r2SCAN+D3(BJ) gives a neutral Te vacancy defect (Vac_Te) (site 2 of 3) in Hf2 Te6 Ti1 [P-3m1, trigonal] (36 atoms per supercell) an average outward displacement of the defect's nearest neighbors of 0.367 Å and a maximum atomic displacement in the host lattice of 0.397 Å.
DFT (r2SCAN) predicts that a neutral Fe vacancy defect (Vac_Fe) in Fe1 Li1 O6 Pb2 [R3, rhombohedral] (40 atoms per supercell) (remark: doubtful: the cells may be in different spin or electronic states, so their differences needn't come from the stated change) has an average outward displacement of the defect's nearest neighbors of 0.212 Å and a maximum atomic displacement in the host lattice of 0.286 Å.